First-principles data

crystal & space group & system & functional & result \\
\hline
Mg4IrZn & I4/mcm & Co at the Ir position, substitution level 1/8 & r2SCAN & lattice constant a 6.436 Å; lattice constant c 10.99 Å; mean distance from the doped site to its 10 nearest neighbours 2.665 Å; change in volume per atom -0.509 % \\
CsLiTeBr5Cl & P1 & - & PBEsol & transverse speed of sound in a polycrystal 1.126 km/s; elastic Debye temperature 113.1 K \\
Si5C3 & P3m1 & neutral Si-on-C antisite (site 2 of 3), 32-atom cell, Si-rich & r2SCAN & formation energy 2.3 eV \\
SnSi5C4Ge2 & Pmm2 & As at the C position (site 1 of 4), substitution level 1/16 & r2SCAN & substitution energy 0.7 eV \\